Calculated properties

gas-phase reaction ScCp3 → ScCp2 + Cp / ωB97M-V//PBE0-D3(BJ) (remark: not checked against measurements) / ΔH_298K of reaction 296.9 kJ mol⁻¹
the gas-phase dissociative electron attachment e⁻ + Mo(NtBu)H → Mo(NtBu)⁻ + H / PBE0-D3(BJ)//ωB97X-D3(BJ) (remark: not checked against measurements) / thermodynamic threshold energy at 0 K 2.32 eV
gas-phase electron-impact dissociative ionization ReO(NH2) + e⁻ → NH2⁺ + ReO + 2e⁻ / PBE0-D3(BJ)//ωB97X-D3(BJ) (remark: not checked against measurements; a ground state's spin is unsure; lacks the spin-orbit correction) / thermodynamic threshold energy at 0 K 15.34 eV
clean W(100) surface, one impact of a neutral 8 eV He atom, 0° off-normal, 0 K slab, initial line of flight 1.36 Å from W in the top layer and 1.23 Å from W at z = 1.5 Å, depth z positive into the slab from the outermost host atom / r²SCAN molecular dynamics (remark: one trajectory, not a mean) / lattice kinetic energy of the slab at time 25.4 fs 0.23 eV / lattice kinetic energy of the slab at time 31 fs 0.59 eV / lattice kinetic energy of the slab at time 38.9 fs 0.90 eV / lattice kinetic energy of the slab at time 46.7 fs 0.85 eV / lattice kinetic energy of the slab at time 50.3 fs 0.77 eV / lattice kinetic energy of the slab at time 57.5 fs 0.61 eV
the reaction cyclo[C(CCH)CCHCHCH]* → cyclo[C(C)CCHCHCH]* + CH* on Ni/Si-terminated NiSi(111) / RPBE//rev-vdW-DF2 (remark: not checked against measurements; the surface itself rearranges) / reaction energy for separately adsorbed reactants and products 0.64 eV
gas-phase reaction InEt2(hmds) + H2O → InEt(hmds)(OH) + C2H6, hmds: bis(trimethylsilyl)amido / ωB97M(2)//PBE0-D3(BJ) (remark: not checked against measurements; the barrier from the reactants' complex may be much higher) / ΔH^‡ at 298 K for one step, referenced to isolated reactants 54.4 kJ mol⁻¹
reaction Ir(EtCp)(cod)* → Ir(cod)* + (EtCp)* on Ir(111) precovered with 5.0 O per nm², 1.61 nm² cell, cod: 1,5-cyclooctadiene / rev-vdW-DF2 (remark: this method missed its lab check on clean surfaces' barriers; the saddle is mainly another motion than the bond's breaking; the clean surface's value is doubtful) / transition-state destabilisation relative to the clean surface, both energies referenced to the gas (positive = less stable) -0.01 eV
N vacancy close to the Si3N4/GaN interface for the two polar orientations of GaN, 1.4 Å into the amorphous Si3N4 from interface 2, the N face, (000-1), of GaN against Si3N4, total charge +1, reaction: the N vacancy + H2 → 2 H on its cations / r²SCAN + harmonic transition-state theory (remark: one path at one site in one model; the bonds that change differ from those named; only H's modes are counted; no tunnelling; not checked against measurements) / kinetic isotope effect on the reverse rate constant, k_H/k_D, at 125 °C 2.1 / kinetic isotope effect on the reverse rate constant, k_H/k_D, at 400 °C 1.7
Al2Pt (Fm-3m), fluorite lattice, pulled along [111], free to deform laterally and in shear / DFT-r2SCAN (remark: past the first instability in r2SCAN) / true tensile stress at 17.5% strain 15.2 GPa / true tensile stress at 20% strain 15.9 GPa / true tensile stress at 22.5% strain 16.7 GPa / true tensile stress at 25% strain 17.6 GPa / true tensile stress at 27.5% strain 18.3 GPa / true tensile stress at 30% strain 18.5 GPa
diamond cubic Si, Li_{i} center, [defect] = 1×10²⁰ cm⁻³, q = +1, ignoring scattering from mobile carriers / r²SCAN + T-matrix and Boltzmann transport (remark: this method missed its lab check on dopants that give free carriers) / relative lowering of the 300 K lattice thermal conductivity 16 % / defect-induced thermal resistivity at 300 K 1.2 m K/kW
wurtzite Al0.75Sc0.25N with 8.33% of the anions replaced by As, σ = 0, single SQS configuration, Al36Sc12N44As4 / DFT-PBEsol / √(C_33^D/ρ) 8.60 km s⁻¹
β-Si3N4(0001) slab terminated by 6.0 OH and 6.0 NH per square nanometer of surface, surface O atom (bonded to Si, and to Hf of the adsorbate; accepting an H bond from N; level with the adsorbate-free surface's top heavy atom) beside the adsorbed product of the step O-H* + Hf(NMe2)4 → O-Hf(NMe2)3* + HNMe2, coverage = 0.67/nm2 / r²SCAN on r²SCAN+rVV10 geometries (remark: the surface is metastable, as it has a lower form; the product may have lower forms) / Bader charge on O in the ground state -1.52 e / final-state partial charge on O from Bader analysis, including the charge of the core hole -0.88 e
CoF2* → CoF* + F* on Co/Si-terminated CoSi(100) / RPBE//rev-vdW-DF2 (remark: no saddle, as the path falls straight to the products; the top lies below the separated reactants or products) / energy barrier of the proposed pathway from the adsorbed reactant -0.04 eV
3R-MoS2 (R3m), Zn_{Mo} center / r²SCAN+rVV10 / Bader charge on Zn for defect charge state q = 0 0.97 e / Bader charge on Zn for defect charge state q = -1 0.97 e / Bader charge on Zn for defect charge state q = -2 0.97 e
rocksalt MgO, (001)-oriented film under +2% biaxial strain, space group I4/mmm, pseudocubic setting with a ≤ b / DFT-PBEsol (remark: the same calculation in r2SCAN+rVV10 missed its lab check; r2SCAN+rVV10 missed a lab check of how strain shifts anatase's soft mode) / soft-mode frequency (E ∥ a) 328 cm-1 / wavenumber of the soft transverse optical phonon polarised along b 328 cm-1 / soft-mode wavenumber along c 436 cm-1 / soft-mode fraction of the ionic dielectric constant along a 1 / soft-mode fraction of the ionic dielectric constant along b 1 / fraction of the c-axis ionic permittivity due to the soft mode 1
amorphous InGaZnO4 (a-InGaZnO4), In atom (with a share of the trapped electrons; neighbours O at 2.06, 2.15 and 2.16 Å; nearest metal In at 2.87 Å; 3.64 Å from the defect) at an O vacancy holding one H (charge -1; as H on metal; the missing O was bonded to 2 In and 1 Zn; nearest metals In at 2.0 Å, In at 2.1 Å, Zn at 2.4 Å, Ga at 2.8 Å and Ga at 2.9 Å) / DFT-r2SCAN (remark: a learned potential made the glass; metals trap two of the electrons, and in HSE06 such forms are almost never as stable as charge +1) / sphere-projected s population difference for the same atom (defective minus defect-free) 0.20
amorphous oxide with a metal composition of In:Ga:Zn = 1:3:6, O atom (bonded to 1 In and 3 Zn; 3.42 Å from the defect) at an O vacancy (charge +2; the missing O was bonded to 1 Ga and 3 Zn; nearest metals Zn at 1.9 Å, Zn at 2.4 Å, Ga at 2.8 Å, Zn at 3.0 Å and Zn at 3.1 Å) / DFT-r2SCAN (remark: not checked against measurements; a learned potential made the glass; without the cell's charged background, about 0.2 eV higher per unit of positive charge; with the core hole its sign may differ) / O 1s BE shift (initial state only) vs. mean O BE of the defect-free film -0.03 eV / initial-state contribution to the O 1s binding energy shift, referenced to the same atom with no defect present 0.28 eV
sinoite (Si2N2O), Al_{Si}–V_{N} complex, charge +1, spin 1/2, about C1 symmetry, nucleus: Al with 1 O at 1.67 Å and 2 N at 1.78 Å, part of the defect, 3.67 Å from the atom with the most spin / DFT-HSE06 (remark: this charge is never the stable one; not fully relaxed; the isotropic part lacks core polarization) / isotropic component of the aluminum-27 hyperfine interaction -2.06 MHz / axial part b of the aluminum-27 hyperfine interaction (A∥ = A_iso + 2b) 0.45 MHz
freestanding (010)-oriented ZrO2 thin film 6 cation layers thick, cut from the ferroelectric orthorhombic Pca2_1 phase, polar c axis, coverage of 1 H2O per 27 Å² on each face / r²SCAN+rVV10 (remark: not checked against measurements; sensitive to the arrangement of H) / size of the vacuum-level shift from one face to the other 0.00 eV / ionisation potential shift relative to the clean slab (measured from the bulk valence band maximum, averaged over the two faces) -0.74 eV
gas-phase dissociative electron attachment e⁻ + SiF(NMe2)3 → SiF(NMe2)2⁻ + NMe2 / r²SCAN-D4//ωB97X-D3(BJ) (remark: not checked against measurements) / thermodynamic threshold energy at 0 K 2.81 eV
wurtzite GaN with 16.7% Ca and 8.33% Ta on the cation sublattice, zero stress, one Ga36Ca8Ta4N48 SQS supercell, coherent switching path through the planar layered-hexagonal structure / HSE06 on r²SCAN+rVV10 geometries / computed band gap (at the transition state) 2.34 eV
α-Al2O3 (R-3c), As_{Al} center, charge state +2, free-carrier scattering neglected, defect concentration 1 × 10²⁰ cm⁻³, directionally averaged / PBEsol (partly with r²SCAN force constants) + T-matrix and Boltzmann transport (remark: the same calculation in r2SCAN missed its lab check on dopants that give free carriers; the defect's scattering is probably a little low) / phonon thermal conductivity at 200 K 52.4 W/(m K) / phonon thermal conductivity at 400 K 22.0 W/(m K) / phonon thermal conductivity at 600 K 14.6 W/(m K)
interstitial H near the interface of amorphous HfO2 on amorphous InGaZnO4, 5.8 Å into the amorphous InGaZnO4 from interface 2, bonded to 1 O at charge +1, bonded to 1 O at charge -1 / DFT-HSE06 (remark: one site in one model; shallow levels aren't counted) / charge state stable throughout the band gap of amorphous InGaZnO4 1 e
polar orthorhombic (Pca21) ZrO2 with N on 3.12% of the anion sites and H on 3.12% of the anion sites, stress-free Zr32O60N2H2 cell, monodomain, 1 = long axis, 3 = polarization direction with fluorite as the nonpolar reference / DFT-r2SCAN (remark: not checked against measurements) / elastic stiffness constant C11 357 GPa / elastic stiffness constant C22 383 GPa / elastic stiffness constant C33 387 GPa / elastic stiffness constant C23 130 GPa / elastic stiffness constant C13 106 GPa / elastic stiffness constant C12 136 GPa